When titanium-site indium in Cu3Au-type Pt3Ti (1 in 8) is calculated with r2SCAN+rVV10 (remark: doubtful), the substitution energy is 1.25 eV.
When AgF3 (space group Pnma, orthorhombic) is calculated with SOGGA (remark: doubtful: it includes the strain energy of another functional's geometry), the heat of formation is -1.01 eV atom⁻¹.
We ran DFT-r2SCAN on a (100) film of MnNi4Ge (about 11 Å thick (on the ordered crystal's own axes), with Au for the outermost Ni) and found that its density of states within about 0.2 eV of the Fermi energy is 0.467 states/eV per atom, its spin polarization around the Fermi energy is -19.46 % and its largest local magnetic moment (spin contribution) is 4.023 μB.
We ran BEEF-vdW on Ga3Hf (space group Fmmm, orthorhombic) and found that its density of states within about 0.4 eV of the Fermi energy is 0.299 states/eV per atom.